Calculated properties

## BN (space group No. 216), vacancy–Si defect pair (V_B–Si_B), charge -1, spin 1/2, about Cs symmetry, nucleus: B with 4 N at 1.52 to 1.58 Å, 1.52 Å from the atom with the most spin, mean of 2 alike
r2SCAN on HSE06 geometries results
CQ(¹¹B): 0.45 MHz
atomic spin population (Voronoi partitioning): -0.009 electrons